Computed values

With PET-OMat-S (machine-learned potential), we obtain for Ga-II (I-43d, No. 220) (under uniaxial strain of +0.8% in the [111] direction) a strain energy of -1.108 meV/atom and a σ_uniaxial (tensile > 0) of -1.239 GPa.